{"formula": "non-defective Al-O bond near the Al2O3-on-In0.5Ga0.5As(001) interface (As-terminated)", "case": "1.7 Å into the amorphous Al2O3 from interface 1, the upper As-terminated (001) face of In0.5Ga0.5As against Al2O3, total charge 0, reaction: Al-O + H2 → Al-H + H-O", "xc": "RPBE", "remark": "one path at one site in one model; may include a change elsewhere in the stack; not checked against measurements", "IS energy referenced to the separated reactants, neutral site and gas-phase H2 [eV]": 1.29, "transition-state energy relative to the isolated neutral site and gas-phase H2 [eV]": 2.13, "final-state energy relative to the isolated neutral site and gas-phase H2 [eV]": 0.82}
{"formula": "near-interface O vacancy in the La-doped HfO2/SiO2/Si(001) gate stack", "case": "0.3 Å into the amorphous SiO2 from interface 3, the second interface of SiO2 with HfO2, total charge 0, reaction: the O vacancy + H2 → 2 H on its cations", "xc": "HISS", "remark": "one path at one site in one model; not checked against measurements", "IS energy referenced to the separated reactants, neutral site and gas-phase H2 [eV]": 0.08, "transition-state energy relative to the isolated neutral site and gas-phase H2 [eV]": 0.28, "final-state energy relative to the isolated neutral site and gas-phase H2 [eV]": -1.30}
{"formula": "regular Si-O bond near the interface of the (100) face of orthorhombic HfO2 on amorphous SiO2", "case": "0.6 Å into the amorphous SiO2 from interface 1, total charge 0, reaction: Si-O + H2 → Si-H + H-O", "xc": "HISS", "remark": "one path at one site in one model; may include a change elsewhere in the stack; not checked against measurements", "IS energy referenced to the separated reactants, neutral site and gas-phase H2 [eV]": -0.04, "transition-state energy relative to the isolated neutral site and gas-phase H2 [eV]": 2.85, "final-state energy relative to the isolated neutral site and gas-phase H2 [eV]": 2.21}